Computed values

r²SCAN predicts that HfCdZn₄ (space group P4/mmm, #123) has an electronic density of states near the Fermi level (within about 0.2 eV) of 0.276 states/eV per atom, an unscreened plasma energy averaged over polarisation directions of 5.291 eV, a free-carrier plasma energy in the ab plane of 5.626 eV, a Drude plasma energy ħω_p along the c axis of 4.545 eV, a mean ρ0 × λ over crystal directions of 14.65 10⁻¹⁶ Ω m² and a basal-plane ρλ of 13.09 10⁻¹⁶ Ω m². HISS gives Mg2CdSc6In3 (space group C2/m) (+1.2% biaxial strain in the (100) plane) an electronic density of states near the Fermi level (within about 0.4 eV) of 0.503 states/eV per atom, a strain energy of 2.631 meV/atom and an average in-plane stress (tensile positive) of 1.503 GPa. GGA-PBEsol predicts that CuAgIn₂S₄ (space group I4̄, #82) has an incompressibility of 69 GPa. r²SCAN gives La₂PtAg₃ (space group Pmm2, #25) a theoretical band gap of 0.00 eV. r²SCAN gives BaIn₂TeSe₃ (space group C2, #5) (under biaxial strain of -3% in the (100) plane, other dimensions fixed) a strain energy of 11.69 meV/atom and an average in-plane stress (tensile positive) of -2.016 GPa. WC predicts that BaLuCuSe₃ (space group Cmcm, #63) has a mean atomic volume of 24.5 A^3/atom. r²SCAN gives HgZn₇S₆Te₂ (space group P3m1, #156) (biaxially strained by +1% in the (0001) plane) a unit cell dimension a of 4.021 Å, a lattice parameter c of 26.04 Å, a density ρ of 5.034 g/cm³, an average distance from each atom to its closest neighbor of 2.387 Å, a distance from tellurium to the closest atom in its first coordination shell of 2.560 Å and a longest Te–neighbour distance in the first coordination sphere of 2.643 Å. GGA-PBEsol gives LiO (space group C2/m, #12) (uniaxially strained by -3.6% along [010]) a lowest ω_opt(Γ) (< 0 if imaginary) of 217.1 cm^-1, a lattice thermal conductivity (κxx + κyy + κzz)/3 at 300 K of 12.72 W/m·K and a lattice thermal conductivity (κxx + κyy + κzz)/3 at 300 K with one isotope per element of 12.83 W/m·K. r²SCAN predicts that Mo₄ZrN₄ (space group I4/m, #87) (remark: without LO-TO splitting) has a maximum zone-center phonon frequency (no LO-TO splitting) of 593 cm^-1. PET-OMat-S (machine-learned potential) gives Zn₃CdS₄ (space group P4̄3m, #215) a mean atomic volume of 21.6 A^3/atom. r²SCAN gives RbK₂TlI₄ (space group P2/m, #10) a mean distance between the iodine site and the 6 closest atoms of 3.581 Å. HSE predicts that Sc2CrN3 (space group I4/mmm) (remark: not the ground state; without LO-TO splitting) has a maximum zone-center phonon frequency (no LO-TO splitting) of 657 cm^-1. r²SCAN gives MgGe₂Zn₂O₅ (space group R3m, #160) an E_form of -1.39 eV per atom. PET-OMAD-S (machine-learned potential) gives SrScAlTeSe₃ (space group Aem2, #39) a lowest ω_opt(Γ) (< 0 if imaginary) of 48.44 cm^-1. HSE gives Y₃CoNi₂ (space group P4/mmm, #123) a mean atomic volume of 20.3 A^3/atom. HSE gives MgCdZn₃S₅ (space group R3m, #160) (under biaxial strain of +2% in the (0001) plane, other dimensions fixed) a theoretical band gap of 2.81 eV.